Sr2PbO2(SO4) [Cmc2_1] was studied in r²SCAN, where its ΔEf equals -2.3 eV atom⁻¹.